Simulation summary

formula & symmetry & case & functional & remark & result \\
\hline
hydroxylated monoclinic ZrO₂ (-111) facet with 4.5 μ-OH groups per nm² & - & F atom (bonded to C; accepting an H bond from O; one of 3 alike) of intact adsorbed hexafluorobutadiene, areal coverage of 0.75 per square nanometer & r²SCAN on r²SCAN+rVV10 geometries & less sure, as electrons probably drifted into a level that the hole pulls down & Bader charge of F (with the core hole, counting its charge) 0.02 e; adsorbate's gain of Bader electrons with the core hole (which overstates the charge transfer) 0.15 \\
Ta5N6 & P63/mcm & interstitial F, most stable site, F next to 6 N and 2 Ta & DFT-r2SCAN & the real crystal is probably full of vacancies, unlike this ideal one & Bader charge of F -0.74 e; Bader volume of F 8.8 Å³ \\